## β-gallium oxide, C–C defect pair (C_O–C_O), lowest-energy configuration for each charge state
HSE06 results
remark: its two charges lie on unlike sites or axes; not checked against measurements
(+1/-1) charge transition level above the VBM: 2.92 eV
linear pressure coefficient of ε(+1/-1) − E_VBM: 4 meV/GPa
pressure derivative of the (+1/-1) level depth below the conduction-band minimum: 42 meV/GPa

## GeH₄(ads) on clean Rh(111), coverage 1.01 per nm², reacted: split into GeH (on Rh) and 3 × H (on Rh), 3 Ge-H bonds opened
r2SCAN+rVV10 results
shortest Ge(adsorbate)-Rh(surface) bond length: 2.36 Å
shortest H(adsorbate)-Rh(surface) bond length: 1.77 Å

## a-InGaZnO (In:Ga:Zn = 3:1:2), O atom (bonded to 2 In and 1 Zn; to 3 In without the defect; 3.88 Å from the defect) at an O vacancy holding two H (charge +2; as one H on metal and a hydroxyl; the missing O was bonded to 1 In, 1 Ga and 2 Zn; nearest metals Zn at 1.7 Å, Ga at 2.0 Å, Zn at 2.1 Å, In at 3.0 Å and Ga at 3.4 Å)
HSE06 on r2SCAN geometries results
remark: such values missed their lab check; a learned potential made the glass; includes a lasting rearrangement of the glass
¹⁷O QCC (C_Q): 4.73 MHz

## Si substituting for Mo at the coincidence interface of tetragonal MoSi2(110) with Si-terminated 3C-SiC(111), antisite at the most stable site, one per 0.71 nm², 4:9 coincidence cell, 0.1° rotation, SiC strained by -2% and -2.3%
r2SCAN results
remark: an idealized interface, with no sites tried inside the SiC
minimum Si-Si interatomic distance measured from the antisite atom: 2.44 Å
r_min(Si-Mo), measured from the antisite atom: 2.84 Å
Bader charge of the Si antisite: -0.26 e
Voronoi-partitioned volume per atom for the Si antisite atom: 15.4 Å³